Calculated properties

We ran GLLB-SC on ScInAlN3 (space group P3m1) (+2% (0001) biaxial strain) and found that its calculated smallest direct gap is 3.682 eV.
We ran PBE+D3(BJ) on ordered W0.75Mo0.25Se2 (space group Pmm2) (-3% axial strain in the [010] direction) and found that its lattice constant a is 3.288 Å, its lattice constant b is 12.39 Å, its lattice constant c is 5.695 Å, its density is 9.157 g/cm³, its mean distance to the nearest neighbour is 2.530 Å and its shortest distance from W to its first shell of neighbours is 2.526 Å.